Computed values

Formula & Symmetry & Theory & Free-carrier plasma frequency ωp [eV] \\
\hline
Mg5CuSn3 & P3m1 & r2SCAN, from the optical spectrum & 3.32 \\
Dy5S7 & C2/m & r2SCAN, from the optical spectrum & 2.21 \\
Li3RaHg2 & P6/mmm & r2SCAN, from the optical spectrum & 4.65 \\
Cu5SnSb3 & Imm2 & r2SCAN+rVV10, from the optical spectrum & 5.87 \\
Nb5Te4 & I4/m & r2SCAN+rVV10, from the optical spectrum & 2.81 \\
K2Cu2PTe & Pmmn & r2SCAN+rVV10, from the optical spectrum & 3.36 \\
YMgPdSn & F-43m & r2SCAN, from the optical spectrum & 4.94 \\
rocksalt tin antimonide & - & r2SCAN, from the optical spectrum & 8.68 \\